We ran r2SCAN on rock-salt BeTe and found that its formation energy is 0.12 eV per atom. When Ti2NbW3N6 (space group R3, no. 146) is calculated with vdW-DF-cx (remark: doubtful: it includes the strain energy of another functional's geometry), the formation energy is -1.04 eV per atom. When KSnP (space group P3m1, no. 156) is calculated with RPA@r2SCAN, the formation energy is -0.43 eV per atom. We ran MACE-MPA-0 (machine-learned potential) on Sr2PbGeO4 (space group Pmm2, no. 25) (remark: doubtful: it relaxed to a cell whose proportions differ from the given one's by over 8%) and found that its formation energy is -2.11 eV per atom. When LaYAg2Te4 (space group P21) is calculated with MACE-MPA-0+D3(BJ) (machine-learned potential), the formation energy is -0.94 eV per atom. When CsSnTeS2 (space group P1, no. 1) is calculated with r2SCAN, the formation energy is -0.75 eV per atom. When CoWMo6 (space group C2/m, no. 12) is calculated with rev-vdW-DF2 (remark: not the ground state; doubtful: it includes the strain energy of another functional's geometry), the formation energy is 0.10 eV per atom. We ran PET-MAD-S 1.6 (machine-learned potential) on In3Ga3As4Sb2 (space group P3m1) and found that its formation energy is -0.31 eV per atom. When RbK2Nb3O9 (space group P3m1, no. 156) is calculated with r2SCAN, the formation energy is -2.80 eV per atom. When MgTiAgIn (space group P4mm, no. 99) is calculated with HSE06, the formation energy is -0.08 eV per atom. When MgSiSb2 (space group I-42d) is calculated with PBEsol, the formation energy is -0.02 eV per atom. We ran PBEsol on ZnIn2GeO6 (space group R-3, no. 148) and found that its formation energy is -1.56 eV per atom. When SrHfF6 (space group Fm-3m, no. 225) (starting from the Fm-3m structure) is calculated with HSE06 (remark: doubtful: it includes the strain energy of another functional's geometry), the formation energy is -4.05 eV per atom. When In3GaB2As6 (space group P3m1, no. 156) is calculated with PBEsol, the formation energy is 0.12 eV per atom. We ran r2SCAN on LaCuOS (space group P4/nmm) and found that its formation energy is -2.28 eV per atom. When AgBO2 (space group C2/m, no. 12) is calculated with N12, the formation energy is -1.55 eV per atom. We ran optB88-vdW on BeLi2SnS4 (space group I-4) and found that its formation energy is -1.14 eV per atom. We ran r2SCAN+rVV10 on Hf2TiSe6 (space group C2/m) (remark: doubtful: it includes the strain energy of another functional's geometry) and found that its formation energy is -1.45 eV per atom. When Mn2Cd2SSe3 (space group R3m, no. 160) is calculated with SevenNet-l3i5 (machine-learned potential) (remark: not the ground state), the formation energy is -0.44 eV per atom. When TiCrNiAl (space group F-43m, no. 216) is calculated with HSE06 (remark: doubtful: it includes the strain energy of another functional's geometry), the formation energy is -0.36 eV per atom. When MgZr2Al (space group P4/mmm, no. 123) is calculated with PET-OMAD-S (machine-learned potential), the formation energy is -0.22 eV per atom. We ran r2SCAN on BaPtIn5 (space group P4/mmm, no. 123) and found that its formation energy is -0.48 eV per atom. When NbMoRu (space group P4/nmm, no. 129) is calculated with r2SCAN, the formation energy is -0.11 eV per atom. When Mn2PtNi9 (space group P-3m1, no. 164) is calculated with PET-OMat-S (machine-learned potential), the formation energy is -0.10 eV per atom. We ran PBEsol on BaScCuSe3 (space group Cmcm, no. 63) and found that its formation energy is -1.53 eV per atom. When Ca4PSbBr2 (space group P2/m, no. 10) is calculated with r2SCAN, the formation energy is -1.73 eV per atom. We ran r2SCAN on BaSrSeTe (space group R3m) and found that its formation energy is -2.21 eV per atom. When Ga3AlAsSb3 (space group Pmm2, no. 25) is calculated with HSE06, the formation energy is -0.31 eV per atom. We ran PBEsol on Cd4S2SeTe (space group P3m1, no. 156) and found that its formation energy is -0.53 eV per atom. When Cs2BaCd2O4 (space group C2/m, no. 12) is calculated with LDA (remark: doubtful: it includes the strain energy of another functional's geometry), the formation energy is -1.70 eV per atom. We ran r2SCAN on Pt9MgAl2 (space group P-3m1) and found that its formation energy is -0.69 eV per atom. We ran optB88-vdW on VSi (space group Pnma, no. 62) (remark: doubtful: it includes the strain energy of another functional's geometry) and found that its formation energy is -0.30 eV per atom.